Computed values

formula; case; theory; remark; result
gaseous GaMe2(OSiH3); name: dimethyl(siloxo)gallium; CCSD(T)//ωB97X-D3(BJ); not checked against measurements; "vertical ionization potential 10.04 eV; adiabatic ionisation energy 9.22 eV; electron affinity E(optimized neutral) − E(optimized anion) 0.28 eV; VDE of the anion 1.33 eV"
gas-phase reaction cyclo[CH(CH2CH3)CH2CH2CH2CH2] → cyclo[C(CH2CH3)CH2CH2CH2CH] + H2; -; ωB97M-V//PBE0-D3(BJ); not checked against measurements; reaction enthalpy at 298 K 107.7 kJ mol⁻¹
single-atom Au on a suspended graphene sheet with a 4O-substituted divacancy rim; -; r2SCAN+rVV10; this method missed its lab check; "E_bind at the most favourable binding site, free-atom reference, positive when bound 1.10 eV; energy at the penetration transition state, referenced to the free atom 1.34 eV; formation energy at the most stable site, referenced to bulk Au 2.71 eV; energy relative to bulk Au at the transition state for passing through 5.15 eV; energy relative to an adatom on the pristine sheet at its deepest site -0.60 eV; ETS for penetration vs. adatom on the pristine sheet 1.84 eV"
antimony–barium neutral-atom pair in isolation; CM-frame energies, classical scattering off the repulsive wall of the lowest electronic state found; scalar-relativistic LDA; not checked against measurements; "cross section for momentum transfer at an energy of 100 eV 6.24 Å²; cross section for momentum transfer at an energy of 300 eV 3.87 Å²; cross section for momentum transfer at an energy of 1000 eV 2.14 Å²; cross section for momentum transfer at an energy of 3000 eV 1.14 Å²"
single-layer H-MoTe2 capped with an antiparallel SnS2 monolayer in the AbA BaC arrangement; stacking written from the bottom layer up, anion sites capitalized, lattice mismatch fully accommodated by strain; optB86b-vdW; "not checked against measurements; rough, as the gap is nearly or fully closed"; "electrostatic potential offset between vacuum plateaus (top minus bottom) -225.6 mV; interlayer shear mode of rigid layers 19.6 1/cm; rigid-layer breathing mode frequency 30.4 1/cm"
a single Ru adatom on W(110) with Zn in a quarter of its top layer; -; r2SCAN+rVV10; the added element's arrangement is assumed; "shortest adatom–W bond length at the global-minimum site 2.41 Å; vertical adatom height in the most favourable adsorption site, referenced to the clean surface's outermost atom 1.51 Å; Bader charge at the most stable site -0.65 e; absolute value of the Hirshfeld-projected spin moment on the adatom, most stable site 0.00 Bohr magnetons"
a-In–Ga–Zn–O with cation ratio In:Ga:Zn = 2:1:1; "O atom (bonded to 2 In, 1 Ga and 1 Zn; 3.06 Å from the defect) at interstitial H (charge -1; as H on metal; nearest metals Zn at 1.5 Å, Ga at 2.1 Å, In at 2.6 Å, In at 3.2 Å and Ga at 3.5 Å)"; r2SCAN; "not checked against measurements; a learned potential made the glass; usually not the lowest form at this charge; without the cell's charged background, about 0.2 eV higher per unit of positive charge; with the core hole its sign may differ"; "initial-state O 1s core-level shift (CLS) from the mean O binding energy in the defect-free film 0.02 eV; O 1s binding energy shift in the initial-state approximation, relative to the same atom without the defect 0.13 eV"
α-cristobalite SiO2(101) with 4.9 Q³ silanols/nm²; "Hf atom (in C2H5Cl2HfO2; bonded to 2 O and 2 Cl, and to 2 O of the surface) of the adsorbed product of the step O-HfCl3* + glycol → O-HfCl2(OCH2CH2OH)* + HCl (earlier: HfCl4 binds at O-H and loses Cl as HCl), areal coverage of 0.61 per square nanometer"; r2SCAN+rVV10; the product may have lower forms; "d_min(Hf–O) 1.98 Å; maximum Hf–O bond length 2.32 Å; d_min(Hf–Cl) 2.36 Å; maximum Hf–Cl bond length 2.45 Å; length of the shortest bond from hafnium to surface oxygen 1.94 Å; length of the longest bond from hafnium to surface oxygen 2.35 Å"
Pca2₁ ZrO2 with 3.12% Mg on cation sites, compensated by vacancies on 1.56% of O sites; on a (001) polar-phase template at -2% epitaxial strain, in its own energetically favored orientation, one Zr31MgO63 quasirandom configuration; HSE06 on r2SCAN+rVV10 geometries; not checked against measurements; theoretical band gap (counting any defect levels) 5.18 eV
polar orthorhombic (Pca21) HfO2 with Ba on 3.12% of the cation sites and Nb on 6.25% of the cation sites; stress-free, one quasi-random Hf29Nb2BaO64 cell, single domain, axis 1 the long one and 3 along the polarization as counted from fluorite; LDA; not checked against measurements; "elastic stiffness constant C11 397 GPa; elastic stiffness constant C22 395 GPa; elastic stiffness constant C33 365 GPa; elastic stiffness constant C23 135 GPa; elastic stiffness constant C13 124 GPa; elastic stiffness constant C12 163 GPa"
acid ionization [WO2Cl(OH)(H2O)2](aq) ⇌ H⁺(aq) + [WO2Cl(OH)2(H2O)]⁻(aq); -; ωB97M-V/SMD//B3LYP-D4 with 12 explicit outer waters; "this method missed its lab check; the method's mean absolute error on like measurements is 1.6 log units"; "pKa value at 25 °C 1.2; standard free energy of reaction (ΔG°_r, 25 °C) 6.7 kJ mol⁻¹"
interstitial O2 in low-density a-InGaZnO4 (4.75 g/cm³); site: beside a void, form at q = 0: triplet O2, metal bonds: none on either O, EC − EF = 0 eV, reference: O2(g); r2SCAN; "a learned potential made the glass; not checked against measurements, and a related check on crystals missed; without dispersion; one site in one model"; "ΔEf (charge 0) -0.18 eV; ΔEf (charge -1) -0.48 eV"
Ru(0001) with O preadsorbed in 25% of the hcp hollows (2×2) after an uptake of 4.0 × 10¹⁴ Cl atoms/cm²; reaction 1/2 Cl2(g) → Cl(surface), 1.01 nm² surface cell; rev-vdW-DF2//r2SCAN+rVV10; "r2SCAN+rVV10 missed its lab check; a rebuilt layer, which a real surface needn't reach"; mean ΔE_rxn from zero up to this coverage -2.12 eV
gas-phase reaction SnMe → Sn + Me; -; PBE0-D3(BJ); spin-orbit coupling is treated only roughly; "Sn-C bond length to the leaving ligand in the reactant 2.191 Å; sum of Wiberg-Mayer bond orders to the leaving ligand 0.96; k_rel (relaxed force constant) of the bond undergoing dissociation 176 N/m; Q_Bader(L), L = leaving ligand, reactant geometry -0.44 e; vertical electronic dissociation energy (unrelaxed fragments) 263 kJ mol⁻¹"
Si-Si bond breaking in SiH2(OH)-Si(SiH3)2GeH3 (cluster model of SiGe, etchant: HF, solvent: water); 3 additional explicit H₂O, etchant at 1 mol L⁻¹, alternative pathway (associative) rather than the lowest found; ωB97M-V/SMD//B3LYP-D4; this method missed its lab check; activation free energy at 25 °C (largest rise from the reactants or any earlier minimum) 60.7 kJ mol⁻¹
clean Si(001)-(2×1) with rebonded SB steps; reaction H2O(g) → OH* + H* (dissociative adsorption) at the two atoms of the upper terrace's last dimer (bare Si and bare Si), 4.73 nm² surface cell; rev-vdW-DF2//r2SCAN+rVV10; "not checked against measurements; the steps were kept buckled, though a level form with spins is lower in some methods"; "adsorption energy prior to reaction, negative for binding -0.81 eV; E_rxn (product vs. separated reactants) -2.34 eV"